W-doped (11-22)[1-100] symmetric tilt GB in hcp Ru, substituting on the most compressed Ru site, one solute atom per 0.95 nm² / DFT-r2SCAN (remark: this method missed its lab check) / solute binding energy relative to a substitutional site in bulk Ru, negative if bound: -0.02 eV